- H2PO4⁻-mediated hydrolysis of the Si–O linkage in the SiO2 model compound Si(OH)3-OSi(OH)3 under aqueous conditions, microsolvated by 3 extra waters, 1 mol/L etchant, associative route: B3LYP-D4/C-PCM (remark: this method missed its lab check) Gibbs energy rise at 25 °C (between the two points that set ωB97M-V's barrier) 83.0 kJ/mol
- the aqueous cleavage of the Si-Si bond of Si(SiH3)(OH)2-SiH3 (a cluster model of silicon) by HF with acetic acid, 3 further explicit waters, etchant at 1 mol/L, its parts already together, associative path: B3LYP-D4/C-PCM (remark: this method missed its lab check) Gibbs energy rise at 25 °C (between the two points that set ωB97M-V's barrier) 85.2 kJ/mol
- the aqueous cleavage of the Si-H bond of Si(SiH3)(SnH3)(OH)-H (a cluster model of SiGeSn) by HF2⁻, 3 further explicit waters, etchant at 1 mol/L, direct path with no adduct: B3LYP-D4/C-PCM (remark: this method missed its lab check; a lower path may exist) Gibbs energy rise at 25 °C (between the two points that set ωB97M-V's barrier) 128.6 kJ/mol
- aqueous cleavage of the B-N bond of B(OH)2-NHBH2 (a cluster model of boron nitride) by HF2⁻, microsolvated by 3 extra waters, 1 mol/L etchant, associative route: B3LYP-D4/C-PCM (remark: this method missed its lab check) Gibbs energy rise at 25 °C (between the two points that set ωB97M-V's barrier) 73.0 kJ/mol
- aqueous-phase water attack on the phosphosilicate glass (PSG) model cluster PO(OH)2-OPO(OH)2 with rupture of the P–O bond, 3 additional explicit water molecules, pure water, direct pathway without an adduct: B3LYP-D4/C-PCM (remark: this method missed its lab check) Gibbs energy rise at 25 °C (between the two points that set ωB97M-V's barrier) 123.2 kJ/mol
- water attack on a Si(CH2SiH3)(OH)2-CH2SiH3 cluster representing SiC or SiCO with Si–C bond rupture in aqueous medium, 3 additional explicit water molecules, pure water, direct pathway without an adduct: B3LYP-D4/C-PCM (remark: this method missed its lab check) Gibbs energy rise at 25 °C (between the two points that set ωB97M-V's barrier) 197.6 kJ/mol
- HBr-induced splitting of Ga(OH)2(H2O)-NHGa(OH)2(H2O) (GaN model cluster) at its Ga–N bond under aqueous conditions, 3 additional explicit water molecules, 1 M preassociated etchant, incoming ligand binds to the metal first: B3LYP-D4/C-PCM (remark: this method missed its lab check; the metal has fewer neighbors than in many solids, so may react far more easily than its film; the metal may hold too few waters; ωB97M-V's barriers on metals are below measured ones; forms with a further bridge, which can be much lower, were left out) Gibbs energy rise at 25 °C (between the two points that set ωB97M-V's barrier) 69.4 kJ/mol
- Si–C bond-breaking reaction in NH3-assisted aqueous hydrolysis of a low-k organosilicate, modeled by the SiF3-CH3 cluster, microsolvated by 3 extra waters, 1 mol/L etchant, associative route: B3LYP-D4/C-PCM (remark: this method missed its lab check) Gibbs energy rise at 25 °C (between the two points that set ωB97M-V's barrier) 159.1 kJ/mol
- aqueous cleavage of the Si-N bond of Si(OSi(OH)3)(OH)2-NHSiH3 (a cluster model of nitride with silica on it) by water, 3 additional explicit water molecules, pure water, associative mechanism: B3LYP-D4/C-PCM (remark: this method missed its lab check; ωB97M-V's Si-N barriers are far below those from measured etch rates) Gibbs energy rise at 25 °C (between the two points that set ωB97M-V's barrier) 66.0 kJ/mol
- hydrolysis of the Ge-Ge bond in Ge(GeH3)3-GeH3 (a cluster model of germanium) in aqueous solution, 3 additional explicit water molecules, pure water, direct pathway without an adduct: B3LYP-D4/C-PCM (remark: this method missed its lab check; rough, as its top isn't a saddle; ωB97M-V's barriers for Ge and SiGe are far above those from measured etch rates) Gibbs energy rise at 25 °C (between the two points that set ωB97M-V's barrier) 190.2 kJ/mol
- cleavage of the Si-Cl bond in SiCl2(OH)-Cl by aqueous F⁻, microsolvated by 3 extra waters, 1 mol/L etchant, associative route: B3LYP-D4/C-PCM (remark: this method missed its lab check) Gibbs energy rise at 25 °C (between the two points that set ωB97M-V's barrier) 46.0 kJ/mol
- the aqueous cleavage of the Ge-Si bond of Ge(SiH3)(OH)2-SiH3 (a cluster model of SiGe) by H3PO4, 3 further explicit waters, etchant at 1 mol/L, direct path with no adduct: B3LYP-D4/C-PCM (remark: this method missed its lab check; ωB97M-V's barriers for Ge and SiGe are far above those from measured etch rates) Gibbs energy rise at 25 °C (between the two points that set ωB97M-V's barrier) 150.9 kJ/mol